V₃Si on top of InP(001) by r²SCAN => interfacial energy σ 0.72 J m⁻²
PdIn on top of diamond(110) by r²SCAN => interfacial energy σ 4.54 J m⁻²
Pt₅Ga₃ on top of AlN(0001̄) by r²SCAN => interfacial energy σ 1.58 J m⁻²
ScSe on top of Si(111) by r²SCAN => interfacial energy σ 0.43 J m⁻²
Zn on top of AlGaN₂(0001) by r²SCAN => interfacial energy σ 1.19 J m⁻²
VNi3 on GaP(001) by r²SCAN => interfacial energy σ 0.80 J m⁻²
TiN on GaN(0001) by r²SCAN => interfacial energy σ 1.15 J m⁻²
LaSn₃ on top of ZnS(110) by r²SCAN => interfacial energy σ -0.86 J m⁻²
Lu on top of CdS(0001̄) by r²SCAN => interfacial energy σ -4.35 J m⁻²
WSi2 on Si(001), with segregated Be by r²SCAN => interfacial energy σ 1.70 J m⁻²
Gd₅Si₃ on top of Si(111) by r²SCAN => interfacial energy σ 0.13 J m⁻²
Ni₅Ga₃ on top of Si(001) by r²SCAN => interfacial energy σ 0.05 J m⁻²
C₄₉-TiSi₂ on top of ZnSe(110) by r²SCAN => interfacial energy σ 0.61 J m⁻²
ZrIr₂ on top of GaN(0001̄) by r²SCAN => interfacial energy σ 1.37 J m⁻²
Lu on BP(001) by r²SCAN => interfacial energy σ -0.77 J m⁻²
NbCrN on top of InGaP₂(001) by r²SCAN => interfacial energy σ 0.29 J m⁻²